{"compound": "Ru(0001) with a terrace Cl density of 4.0 per nm²", "system": "etch step *RuO3 + *Cl → RuO3Cl(g) (the Ru is an adatom, and takes Cl from the terrace), 1.01 nm² surface cell", "method": "RPBE//r2SCAN+rVV10", "remark": "not checked against measurements; the product is barely a minimum", "ΔE_rxn before desorption of the products [eV]": 0.84}
{"compound": "*Mo(CH3)Cl3 + *H → *MoCl3 + *CH4 on Mo(110)", "method": "r2SCAN+rVV10//rev-vdW-DF2", "remark": "this method puts whole depositions too far uphill; a bond is so stretched that an adsorbate may be little more than its pieces", "ΔE_rxn (species adsorbed separately) [eV]": 1.12}